Simulation summary

Calculations on MoBr4 (C2/m) with DFT-HSE06 yield a largest on-site spin moment of 0.870 μ_B.
With r²SCAN+SOC, we obtain for xenotime HoPO4 a largest on-site spin moment of 3.826 μ_B and a largest single-atom μ_orb (magnitude) of 2.802 μ_B.